cesium cadmium telluride (Cs<sub>6</sub>CdTe<sub>4</sub>) (P6<sub>3</sub>mc) / r²SCAN+rVV10 / average volume per atom 49.0 Å3/atom